DFT results

compound & case & functional & remark & result \\
\hline
wurtzite AlN with Be on 8.33% of the cation sites and O on 8.33% of the anion sites & stress-free, one quasi-random Al44Be4N44O4 cell, uniform polarization reversal through the layered hexagonal structure & PBEsol & not checked against measurements & activation barrier for ferroelectric switching 187.8 meV per formula unit; energy offset of the reversed-polarization state from the starting state, without dopant migration -0.7 meV per formula unit; spontaneous polarization P$_{s}$ (half the switched charge along c) 132.7 μC/cm² \\
Gd,Sc-codoped polar orthorhombic (Pca2_1) Hf$_{0.5}$Zr$_{0.5}$O$_{2}$ with Gd on 6.25% and Sc on 6.25% of the cation sites and compensating vacancies on 3.12% of the O sites & σ = 0, Hf$_{14}$Zr$_{14}$Gd$_{2}$Sc$_{2}$O$_{62}$ SQS (one configuration), lowest path found for P reversal of 32 f.u., no constraint on the path & r²SCAN+rVV10 & not checked against measurements; the polar phase is strongly distorted & activation barrier for ferroelectric switching 36.4 meV per formula unit \\
ZrO$_{2}$:Mn (Pca2₁, 9.38% cation-site substitution, 4.69% of O sites vacant for charge balance) & σ = 0, Zr$_{29}$Mn$_{3}$O$_{61}$ SQS (one configuration), lowest path found for P reversal of 32 f.u., no constraint on the path & HSE06 on r²SCAN+rVV10 geometries & not checked against measurements; a more distorted form of the stress-free polar phase is lower; its saddle is one of uniform reversal & activation barrier for ferroelectric switching 12.4 meV per formula unit \\
wurtzite AlN with In on 33.3% of the cation sites & (0001) film at +2% biaxial strain, one quasi-random Al32In16N48 cell, lowest unconstrained path found for polarization reversal in 48 formula units & PBEsol & not checked against measurements & activation barrier for ferroelectric switching 83.5 meV per formula unit \\